DFT results

MgRhCoSi (F-43m, No. 216), neutral cobalt-on-magnesium antisite defect, 32-site supercell by DFT (r2SCAN) => DOS near EF (about ±0.4 eV) 0.387 states/eV per atom, spin polarization around the Fermi energy 30.29 %, total spin magnetic moment of the cell 7.601 μ_B, max. atomic spin moment ms 2.095 μ_B
IrAu2Zn5 (C2/m, No. 12), neutral iridium-on-zinc antisite defect (next to 4 Ir and 8 Zn), 32-site supercell by DFT (r2SCAN) => DOS near EF (about ±0.4 eV) 0.257 states/eV per atom
Cu3SiTe4 (I-42m), neutral Te vacancy, 32-atom cell by DFT (r2SCAN) => DOS near EF (about ±0.4 eV) 0.400 states/eV per atom
YNiIn (P-62m, No. 189) by optPBE-vdW => DOS near EF (about ±0.4 eV) 0.711 states/eV per atom
Mg3PdAl3SnGe (P-6, No. 174) by WC => DOS near EF (about ±0.4 eV) 0.252 states/eV per atom
AuSb (R-3m, No. 166), bismuth substitutional on antimony, 1/14 substitution by hybrid DFT (HSE06) => DOS near EF (about ±0.4 eV) 0.371 states/eV per atom
MgIr2In (P4/mmm), neutral In vacancy, 32-atom cell by DFT (r2SCAN) => DOS near EF (about ±0.4 eV) 0.497 states/eV per atom
LaAg3Al (I4mm, No. 107), indium substitutional on aluminum, 1/5 substitution by DFT (r2SCAN) => DOS near EF (about ±0.4 eV) 0.686 states/eV per atom
Zr7Te (Fm-3m, No. 225), neutral hydrogen at an interstitial site, 32-site supercell by DFT-PBEsol => DOS near EF (about ±0.4 eV) 1.117 states/eV per atom
Be12W (I4/mmm, No. 139) by HISS+SOC => DOS near EF (about ±0.4 eV) 0.109 states/eV per atom
LaYAgZn (F-43m, No. 216) by DFT (r2SCAN) => DOS near EF (about ±0.4 eV) 0.895 states/eV per atom
PtPdCu6 (P4/mmm, No. 123), neutral copper vacancy defect (next to 8 Cu, 2 Pd and 2 Pt), 32-site supercell by DFT (r2SCAN) => DOS near EF (about ±0.4 eV) 0.396 states/eV per atom
TiIr2Al8 (Immm), Pb substituting for Al (next to 7 Al, 3 Ir and 1 Ti), 6.25% Pb by rVV10 (remark: doubtful: the average over energy may be far from the value at the Fermi level itself, and can even change the other way) => DOS near EF (about ±0.4 eV) 0.260 states/eV per atom
Rh2ZnGe (Fm-3m), neutral Ge vacancy, 32-atom cell by DFT-PBEsol => DOS near EF (about ±0.4 eV) 0.263 states/eV per atom
Sc6P2As3Sb (C2/m, No. 12), tin substitutional on phosphorus, 1/6 substitution by hybrid DFT (HSE06) => DOS near EF (about ±0.4 eV) 0.157 states/eV per atom
Zr3GaC2 (P63/mmc), neutral Zr interstitial, 36-atom cell by SOGGA => DOS near EF (about ±0.4 eV) 0.275 states/eV per atom